According to PET-MAD-S 1.6 (machine-learned potential), Hf2WC2N (Imm2) has a formation energy per atom of -0.95 eV per atom.
According to GGA-PBEsol, MoZrCN (P4mm) has a formation energy per atom of -0.76 eV per atom.
According to PET-MAD-S 1.6 (machine-learned potential), Ag2ZnSiS2Te2 (C2) has a formation energy per atom of -0.37 eV per atom.
According to r²SCAN, GdNiSb2 (P4/nmm) (remark: doubtful: it includes the strain energy of another functional's geometry) has a formation energy per atom of -0.74 eV per atom.
According to WC, NiAs-type zirconium monotelluride (P63/mmc) (remark: doubtful: it includes the strain energy of another functional's geometry) has a formation energy per atom of -0.91 eV per atom.
According to r²SCAN, ordered TaNiAl0.5In0.5 (P-4m2) has a formation energy per atom of -0.23 eV per atom.
According to PET-OMat-S (machine-learned potential), Hf2Ir3CuSi4 (P-4m2) has a formation energy per atom of -0.73 eV per atom.
According to MACE-MPA-0 (machine-learned potential), HfCr6P4 (P-6m2) has a formation energy per atom of -0.60 eV per atom.